First-principles data

crystal; case; theory; remark; Mo Bader charge (ground state) [e]; final-state Bader charge of Mo, including the core-hole charge [e]
Mo(110) with half a monolayer of O adsorbed at three-fold hollows in a (2×1) pattern; "surface Mo atom (bonded to H, O and 10 Mo; 1.1 Å below the adsorbate-free surface's top heavy atom) beside reacted acetylacetone (enol) (split into C5H7O2 (on Mo) and H (on Mo)), adsorption density 0.89 nm⁻²"; r2SCAN on r2SCAN+rVV10 geometries; other products may be lower; 0.52; 0.07